{"compound": "a-Si3N4 surface bearing 4.3 NH2 groups and 4.3 NH groups per nm²", "system": "reaction N-H* + Ru(tmm)(CO)3 → N-Ru(CO)3(tmm·H)* (Ru(tmm)(CO)3 = tricarbonyl(trimethylenemethane)ruthenium) at a full inhibitor layer of benzenethiol (bound by PhSH + NH2* → C6H5S* + NH3; 3.4 per nm²), less one molecule per cell,, 1.16 nm² surface unit cell, gas-phase pressure of 10 Pa", "method": "transition-state theory on rev-vdW-DF2//r²SCAN+rVV10", "remark": "not checked against measurements; its edge-sharing tetrahedra may be unusually reactive; one patch of a glass that a learned potential made; the product can fall back, so it assumes a further step that takes 1 s; the slab has a lower form; with estimated vibrations", "common logarithm of the net per-site reaction rate in s⁻¹ at 150 °C, competition from other reactions ignored": -17.5, "common logarithm of the net per-site reaction rate in s⁻¹ at 250 °C, competition from other reactions ignored": -16.8, "common logarithm of the net per-site reaction rate in s⁻¹ at 350 °C, competition from other reactions ignored": -16.2}
{"compound": "methylated amorphous SiO2 (a model of SiOCH), with 2.8 Si-CH3 and 1.4 OH per nm², carrying the product of O-H* + Ru(PhEt)(Et-chd) → O-Ru(PhEt)(Et-chd·H)*", "system": "reaction Ru(PhEt)(Et-chd·H)* + H2 → RuH(PhEt)* + Et-chd·H2, 1.45 nm² surface unit cell, gas-phase pressure of 10 Pa", "method": "transition-state theory on optB88-vdW//r²SCAN+rVV10", "remark": "not checked against measurements; a higher saddle may lie on the way; a lower path may exist; an unconfirmed saddle; its electronic state is in doubt; one patch of a glass that a learned potential made; the slab may have a lower form; with estimated vibrations", "common logarithm of the net per-site reaction rate in s⁻¹ at 150 °C, competition from other reactions ignored": -12.3, "common logarithm of the net per-site reaction rate in s⁻¹ at 250 °C, competition from other reactions ignored": -9.4, "common logarithm of the net per-site reaction rate in s⁻¹ at 350 °C, competition from other reactions ignored": -7.4, "common logarithm of the net per-site reaction rate in s⁻¹ at 450 °C, competition from other reactions ignored": -6.0}
{"compound": "clean Ru(0001)", "system": "reaction [C2H5S]* + HfCp(NMe2)3 → NMe2* + [C2H5S]Hf(C5H5)(NMe2)2 (HfCp(NMe2)3 = (cyclopentadienyl)tris(dimethylamido)hafnium) at a full inhibitor layer of diethyl sulfide (bound by Et2S → C2H5S* + C2H5*; 2.5 per nm²), 1.57 nm² surface unit cell, gas-phase pressure of 10 Pa", "method": "transition-state theory on r²SCAN+rVV10", "remark": "not checked against measurements; with estimated vibrations", "common logarithm of the net per-site reaction rate in s⁻¹ at 150 °C, competition from other reactions ignored": -31.0, "common logarithm of the net per-site reaction rate in s⁻¹ at 250 °C, competition from other reactions ignored": -26.4, "common logarithm of the net per-site reaction rate in s⁻¹ at 350 °C, competition from other reactions ignored": -23.2}
{"compound": "clean W(110)", "system": "reaction Hf(NMe2)4 → Hf(NMe2)3* + NMe2* (Hf(NMe2)4 = tetrakis(dimethylamido)hafnium) at a full inhibitor layer of acetic acid (bound by AcOH → C2H3O2* + ½ H2; 7.4 per nm²), 1.48 nm² surface unit cell, gas-phase pressure of 10 Pa", "method": "transition-state theory on r²SCAN+rVV10", "remark": "not checked against measurements; from a constrained structure, not a true saddle; the final products' energy is unknown; the inhibitors move aside, over an unknown barrier; with estimated vibrations", "common logarithm of the net per-site reaction rate in s⁻¹ at 150 °C, competition from other reactions ignored": -74.4, "common logarithm of the net per-site reaction rate in s⁻¹ at 250 °C, competition from other reactions ignored": -61.5, "common logarithm of the net per-site reaction rate in s⁻¹ at 350 °C, competition from other reactions ignored": -52.8}
{"compound": "fluorine-functionalized amorphous HfO2 at a coverage of 6.7 F/nm²", "system": "reaction F* + BuSH → SBu* + HF (BuSH = butanethiol), 1.19 nm² surface unit cell, gas-phase pressure of 10 Pa", "method": "transition-state theory on ωB97M-V//r²SCAN+rVV10", "remark": "r2SCAN+rVV10 missed its lab check on sticking probabilities; includes a rearrangement of the surface; one patch of a glass that a learned potential made; other bonds change too; the slab has a lower form", "common logarithm of the net per-site reaction rate in s⁻¹ at 150 °C, competition from other reactions ignored": -5.9, "common logarithm of the net per-site reaction rate in s⁻¹ at 250 °C, competition from other reactions ignored": -3.4, "common logarithm of the net per-site reaction rate in s⁻¹ at 350 °C, competition from other reactions ignored": -2.6, "common logarithm of the net per-site reaction rate in s⁻¹ at 450 °C, competition from other reactions ignored": -2.2}